Si-N bond breaking by H3PO4(aq) in SiCN modeled as a SiF3-N(CH3)2 cluster, 3 additional explicit H₂O, etchant at 1 mol L⁻¹, associative reaction path by ωB97M-V/SMD//B3LYP-D4 (remark: this method missed its lab check; no saddle was found, so a constrained structure stands in for it) -> electronic energy of the fourth transition state relative to the separated reactants (Si-N breaks) -66.3 kJ/mol
a-SiO2 with 4.1 OH/nm², reaction O-H* + O-PCl2* → (O)2PCl* + HCl (later ligand exchange; following O-H* + PCl3 → O-PCl2* + HCl; the grafted P is bonded to one O of the surface), A = 1.45 nm² per surface cell by ωB97M-V//r2SCAN+rVV10 (remark: not checked against measurements; one patch of a glass that a learned potential made) -> reaction energy (to the separated products) 0.26 eV, reaction energy (to the separated products, at the best site found) 0.20 eV, reaction energy (to the adsorbed products, before desorption) -0.05 eV, desorption energy of the gaseous product 0.32 eV
tetragonal PbTiO3 (001) (space group P4mm) grown on SrO-terminated SrRuO3(001) and capped by SrO-terminated SrVO3(001), in short circuit, 17 cation planes thick, ending in TiO2, cubic perovskite SrRuO3 and cubic perovskite SrVO3 strained to fit the film, abrupt single-domain model, polarized away from the top interface, planes counted from the interface that the polarization points away from by r2SCAN+rVV10 (remark: not checked against measurements) -> out-of-plane polar cation-anion offset in cation plane 13 0.23 Å, out-of-plane polar cation-anion offset in cation plane 14 0.28 Å, out-of-plane polar cation-anion offset in cation plane 15 0.22 Å, out-of-plane polar cation-anion offset in cation plane 16 0.27 Å, out-of-plane polar cation-anion offset in cation plane 17 0.18 Å
InAl3P4 in P-43m, C dopant on a P site, alloy with ordered site occupancies by r2SCAN with HSE06 band edges (remark: this method missed its lab check) -> highest stable charge 0.00 e, lowest stable charge -1 e
Sn_6 on the Ru(0001) surface with θ_H = 1 ML in fcc hollows, lowest-energy isomer identified, without surface reaction by DFT (PBEsol) (remark: the same calculation in r2SCAN+rVV10 missed its lab check; includes the adatoms' reaction with the surface's H; a larger cell may hold a lower, longer shape; rests on an intact structure that is metastable against reacting with the surface) -> binding energy per atom against isolated adatoms (positive if bound) -0.11 eV, energy to detach one atom as an isolated adatom -0.85 eV
Ti2AlC in P6_3/mmc, Ga dopant on a Ti site by optB86b-vdW on r2SCAN geometries (remark: not checked against measurements) -> solution energy (against bulk Ga and bulk Ti) 2.95 eV
amorphous indium gallium zinc oxide with an atomic ratio of In:Ga:Zn = 1:1:4, Zn atom (bonded to 4 O; 2.04 Å from the defect) at an O vacancy (charge +2; the missing O was bonded to 4 Zn; nearest metals Zn at 1.9 Å, Zn at 2.0 Å, Zn at 2.2 Å, Zn at 2.5 Å and Zn at 3.4 Å) by DFT (r2SCAN) (remark: such values missed their lab check; a learned potential made the glass; includes a lasting rearrangement of the glass) -> quadrupole coupling C_Q of ⁶⁷Zn 29.3 MHz, field-gradient asymmetry η 0.64
amorphous indium gallium zinc oxide with an atomic ratio of In:Ga:Zn = 1:1:2, Zn atom (bonded to 4 O; 2.52 Å from the defect) at an O vacancy holding two H (charge +2; as one H on metal and a hydroxyl; the missing O was bonded to 2 In and 2 Zn; nearest metals Zn at 1.9 Å, In at 2.2 Å, In at 2.5 Å, Zn at 2.6 Å and Ga at 3.3 Å) by DFT (r2SCAN) (remark: such values missed their lab check; a learned potential made the glass) -> quadrupole coupling C_Q of ⁶⁷Zn 18.9 MHz, field-gradient asymmetry η 0.76
Cu3Sn in Pmmn, D0a, setting with a > c > b by DFT (r2SCAN) -> Bader charge of Sn (on the site beside 12 Cu) 0.27 e, Bader charge of Cu (on the site beside 8 Cu and 4 Sn) -0.09 e
substitutional Hf atom in the top layer of Mo(100) by rev-vdW-DF2 -> height of Hf above the clean surface's top atoms 0.30 Å, displacement of Hf from the lattice site 0.37 Å, distance from Hf to the nearest Mo 2.83 Å, Bader charge of Hf 0.85 e, largest displacement of a host atom 0.10 Å
Si(111) surface, reconstructed (2×2) with adatoms and rest atoms and initially bare, after adsorbing 3.9 HCl per square nanometre, removal of one surface atom as SiCl(g), surface area of 1.53 nm² per cell by r2SCAN+rVV10 (remark: not checked against measurements; a rebuilt layer, which a real surface needn't reach; an upper bound) -> removal energy (at the easiest site found, with any ligands taken from the surface) 6.37 eV
hexagonal BN, interstitial As by DD-RSH-CAM (remark: a lower state may be missing; a further charge may be stable; this method missed its lab check) -> lowest stable charge -3 e
the transition state of the gas-phase protolysis AlH(CH3)2 + (CH3)3CNH2 → Al((CH3)3CNH)(CH3)2 + H2, singlet path by ωB97X-D3(BJ) -> magnitude of the imaginary frequency 1278 cm-1, Al-H distance (additional bond between the two reactants) 1.81 Å, Al-H Mayer bond order (additional bond between the two reactants) 0.24, total Hirshfeld charge on the first reactant's atoms -0.02 e
the reaction C2H2* → 2 CH* on Ru/Si-terminated CsCl-type RuSi(110) precovered with 14.4 Si per nm², 0.97 nm² cell by rev-vdW-DF2 (remark: this method missed its lab check on clean surfaces' barriers; the surface itself rearranges; an adsorbed state may be short-lived; the barrier may be too high, as the path starts above the reactants' lowest state) -> activation barrier from the adsorbed reactant 1.89 eV, reverse activation barrier from the separately adsorbed products 2.94 eV
amorphous In-Ga-Zn oxide (In:Ga:Zn = 2:2:1), O atom (of a hydroxyl; neighbours Ga at 1.83 Å (which has 4 O), In at 2.18 Å (5 O); H at 0.986 Å; 0.99 Å from the defect) at interstitial H (charge +1; as a hydroxyl; nearest metals Ga at 2.3 Å, Ga at 2.5 Å, Zn at 2.6 Å, In at 2.7 Å and Zn at 3.2 Å), 1 eV broadening, energy scale calibrated to ZnO's measured peak by r2SCAN with a full core hole (remark: not checked against measurements; a learned potential made the glass) -> peak cross-section of the O K-edge absorption (1st of 2 peaks) 0.59 Mb, peak cross-section of the O K-edge absorption (2nd of 2 peaks) 1.71 Mb
hydroxylated monoclinic HfO2(-111), with 2.3 terminal OH, 2.3 bridging OH and 2.3 H2O per nm², surface O atom (bonded to H and Hf, and to Ga of the adsorbate; level with the adsorbate-free surface's top heavy atom) beside the adsorbed product of the step O-H* + GaMe3 → O-GaMe2* + CH4, coverage 0.76 per nm² by HSE06 ΔSCF on r2SCAN+rVV10 geometries (remark: its lab check passed, but had no case like this; the product may have lower forms) -> core-level O 1s binding energy (from the vacuum level of the adsorbate-free surface, calibrated to one measured line) 536.40 eV, core-level O 1s binding-energy shift (relative to the substrate's own line) 1.68 eV